Calculated properties

| Formula | Symmetry | Case | Method | Remark | Result |
|---|---|---|---|---|---|
| step HCl* + O* → OH* + Cl* on Ru(0001) with a preadsorbed O coverage of 9.8 nm⁻² | - | lateral cell area: 1.02 nm² | rev-vdW-DF2 | this method missed its lab check on clean surfaces' barriers; the clean surface's value is doubtful | difference in gas-referenced transition-state energy between the covered and clean surfaces (covered − clean) 0.86 eV |
| aqueous equilibrium [Zn(H2PO4)2(H2O)3] + H2PO4⁻ ⇌ [Zn(H2PO4)3(H2O)3]⁻ | - | ligand, in any protonation state: phosphate | PBE0-D3(BJ)/SMD//B3LYP-D4 with no outer waters | the same calculation in ωB97M-V/SMD missed its lab check; the method's mean absolute error on like measurements is 10.0 log units | base-10 logarithm of the binding constant K at 25 °C 3.4 |
| 4H-silicon carbide | P6_3mc, hexagonal | chlorine atom occupying a carbon lattice site neighboring a boron atom occupying a silicon lattice site (ClC–BSi), 4H polytype, charge -1, spin 1/2, on the hexagonal site of C and the quasi-cubic site of Si, about C1 symmetry, nucleus: Si with 4 C at 1.88 to 1.89 Å, 2.68 Å from the atom with the most spin | r²SCAN on HSE06 geometries | rough, as it's sensitive to the k-mesh; the isotropic part lacks core polarization | ²⁹Si a_iso -30.2 MHz; ²⁹Si anisotropic hyperfine parameter b (with A∥ = a + 2b) -1.12 MHz |
| β-silicon nitride | P6_3/m, hexagonal | silver atom occupying a silicon lattice site (AgSi), charge -1, spin 1, about Cs symmetry, nucleus: Ag with 4 N at 2.02 to 2.08 Å, part of the defect and with the most spin | DFT-HSE06 | - | Voronoi spin population of the atom 0.634 electrons; PAW-sphere s spin population of the atom -0.007 electrons; site-projected net spin of p character (PAW sphere) 0.027 electrons; integrated d spin density inside the atomic PAW sphere 0.565 electrons; f-electron spin density integrated over the atomic PAW sphere 0.002 electrons |
| cubic yttrium oxide | Ia-3, cubic | antimony atom occupying an yttrium lattice site (SbY), at the Y site with 6 O neighbors (average distance 2.28 Å), spin moment 0 μB in the +2 charge state and 1 μB in the +1 charge state | HISS | one charge is never the lowest (negative U); the host also self-traps holes; such values missed their lab check | FWHM at 0 K of the luminescence from hole capture by a centre of charge +1 0.75 eV |
| cuprite (cuprous oxide) | - | rhodium atom occupying a copper lattice site (RhCu) | r²SCAN with HSE06 band edges | - | highest thermodynamically stable charge state 1 e; minimum stable charge state -1 e |
| gaseous V(NEtMe)4 | - | name: tetrakis(ethylmethylamido)vanadium | binary-encounter-Bethe (BEB) theory on G0W0 levels//ωB97X-D3(BJ) | not checked against measurements | ionization rate constant Kiz for Maxwellian electrons at Te = 2 eV 2.2e-15 m³/s; ionization rate constant Kiz for Maxwellian electrons at Te = 3 eV 1.4e-14 m³/s; ionization rate constant Kiz for Maxwellian electrons at Te = 5 eV 7.8e-14 m³/s; ionization rate constant Kiz for Maxwellian electrons at Te = 10 eV 3.8e-13 m³/s |
| bixbyite In2O3 | Ia-3 | Zn on In's site next to interstitial F, in its lowest form at each charge | DD-r²SCAN | the supercell may bias an open shell's anisotropy; not checked against measurements | (dE_f/dε_∥)_min over orientations, (001) biaxial strain, tension positive, q = -1, EF = E_VBM -63 meV/%; maximum dE_f/dε over defect orientations for biaxial tensile strain in the (001) plane, q = -1, EF at the VBM -24 meV/%; strain derivative of the defect formation energy for uniaxial stress along [110] (tensile strain positive), charge state -1, EF at the VBM, minimum over defect orientations -73 meV/%; max. dE_f/dε over orientations (uniaxial stress ∥ [110], tensile ε > 0, q = -1, EF = E_VBM) 29 meV/% |
| Ni substituted at the W position in non-crystalline Ni55W45 | - | average over sites | RPBE on r²SCAN geometries | not checked against measurements; a learned potential made the glass; only 1 site gave a value | substitution energy with bulk Ni and bulk W as reference states 0.26 eV |
| a-In-Zn-O (cation ratio In:Zn = 2:1) | - | In atom (bonded to 6 O; 3.72 Å from the defect) at an O vacancy with one H 3.7 Å away (charge -1; as H on metal; the missing O was bonded to 1 In and 2 Zn; the metals nearest to the vacant site are Zn at 1.7 Å, In at 1.8 Å, Zn at 1.8 Å, Zn at 3.0 Å and In at 3.4 Å) | DFT-r2SCAN | such values missed their lab check, which had only other elements; a learned potential made the glass; it may ionize in a larger cell; metals trap two of the electrons, and in HSE06 such forms are almost never as stable as charge +1 | ¹¹⁵In quadrupole coupling C_Q (eQV_zz/h) 188 MHz; asymmetry parameter η of the electric field gradient tensor 0.43 |
| thermal ALD of Ti5Si3 on Si/Ti-terminated Ti5Si3(0001) from Ti(N(CH3)2)2Cl2, then SiH4 | - | doses: 10 Pa for 2 s then 100 Pa for 10 s, with 5 s purges | a mean-field microkinetic model on RPBE//rev-vdW-DF2 (worse than guessing on published processes) | this model missed its lab check; growth from the precursor alone may be false; the model has no sink for the precursor's carbon, so any that stays limits growth | minimum ALD-window substrate temperature (50–400 °C scanned) 200 °C |
| the reaction Al(C2H5)3* → Al(C2H5)2* + C2H5* on Al-terminated Al3Ta(110) precovered with 5.0 I per nm² | - | 1.4 nm² cell | rev-vdW-DF2 | this method missed its lab check on clean surfaces' barriers; the saddle has no imaginary mode on a rigid slab; any barrier to entering the layer is left out | ETS − E(gas-phase reactant) -0.57 eV |
| gas-phase abstraction by NH2 from Rh(EtCp)(CO)2 giving Rh(cyclo[C(CHCH3)CHCHCHCH])(CO)2 and NH3 | - | - | ωB97M-V//ωB97X-D3(BJ) | this method missed its lab check on activation energies | Δ‡H at 298 K (doublet PES, referenced to separated reactants) 21.9 kJ/mol |
| SrF2(111) | - | reaction Sr* + 2 F* + TMEDA(g) → Sr vacancy + SrF2(TMEDA)(g) (TMEDA = tetramethylethylenediamine) at a top Sr atom (originally bonded to 7 F), 1.29 nm² cell | RPBE//r²SCAN+rVV10 | not checked against measurements | overall reaction energy per removed atom 4.11 eV |
| monoclinic hafnium oxide | - | manganese atom occupying a hafnium lattice site (MnHf), q = -2, S = 5/2, without phonon–carrier scattering, orientational average | r²SCAN + T-matrix and Boltzmann transport | this method missed its lab check on dopants that give free carriers; the defect's scattering is probably a little low; leaves out scattering by the defect's spin or reorientation; the host's anharmonic force constants fit less well than usual | critical defect density nc for a 10% loss of lattice thermal conductivity (LTC) at 300 K 7.7e+19 cm⁻³ |
| added carbon atom in amorphous WN | - | one amorphous cell, bottleneck saddle of the minimum-barrier percolation path, N 1.37 Å, W 2.01 Å, W 2.02 Å, W 2.32 Å nearby, zero-point energy excluded | DFT-r2SCAN | not checked against measurements; a lower path may have been missed; for H in metallic glasses such barriers are mostly above the measured ones; a learned potential made the glass | Ea,perm per atom (diamond reference) 3.64 eV |